Calculated properties

Within DFT-r2SCAN, a Bi dopant on an Al site in A15 AlV₃ (substituted fraction x = 1/8) is found to have a density of states within about 0.4 eV of the Fermi energy of 1.166 states/eV per atom, a spin polarization around the Fermi energy of -17.73 % and a largest on-site spin moment of 0.538 μ_B.
Sc2Te3 (C2/m, #12) was studied in PET-MAD-S 1.6 (machine-learned potential), where its ΔH_f equals -1.46 eV per atom.
The V_Zr⁰ defect (17-fold site) in Zr5Ge3O (P63/mcm, #193) (supercell of 36 atoms) was studied in DFT (LDA), where its density of states within about 0.4 eV of the Fermi energy equals 0.443 states/eV per atom.
Lu substituting for Ti in 1T-TiS2 (P-3m1) (1 in 9) was studied in PBEsol+DMFT, where its largest long-lived d-shell local moment in the paramagnetic state equals 0.015 μ_B and its max. instantaneous d moment equals 1.442 μ_B.
A (010)-oriented surface of Bi3AsS3 (P21/m, #11) (4.1 Å thin film) was studied in HISS, where its calculated lowest direct bandgap equals 1.631 eV.
Within DFT-r2SCAN, a (11-20)-oriented surface of CrAuTe2 (R-3m, #166) (5.9 Å thin film) is found to have a magnetic moment per atom of 0.75 μB per atom.
The O_i⁰ defect in GaMnSi (I4/mmm, #139) (supercell of 30 atoms) was studied in DFT-PBEsol, where its density of states within about 0.4 eV of the Fermi energy equals 0.606 states/eV per atom.
ZnRb4P2 (R-3m, #166) was studied in rSCAN (remark: doubtful: it includes the strain energy of another functional's geometry), where its ΔH_f equals -0.47 eV per atom.